When Y₂Ni₃MnGe₄ (yttrium nickel manganese germanide) (P4̄m2) is calculated with LDA, the calculated band gap is 0.0 eV.
When InGa3N3Sb (Cm) (+1.2% biaxial strain in the (001) plane) is calculated with r2SCAN, the calculated band gap is 0.0 eV.
When TaCo8 (I4/mmm) (no spin) is calculated with HSE06, the calculated band gap is 0.0 eV.
We ran HSE06 on Cd₂Hf₃O₈ (cadmium hafnium oxide) (C2/m) and found that its calculated band gap is 4.7 eV.